Task: estimate the PBEsol result for ordered ZnS₀.₈Se₀.₂ (space group R3m) (remark: without LO-TO splitting).
Answer: ω_max(Γ) 335 cm^-1

Task: estimate the LDA result for ordered Ta₁.₅Nb₀.₅HfC₃ (space group P3m1).
Answer: atomic volume 11.2 Å³/atom

Task: estimate the SevenNet-0 (machine-learned potential) result for ScPdAg (space group P6₃/mmc).
Answer: atomic volume 18.0 Å³/atom

Task: estimate the r²SCAN result for ordered Mg₀.₂₅Hg₀.₂₅Zn₀.₅Se (space group P3m1).
Answer: formation enthalpy -0.83 eV atom⁻¹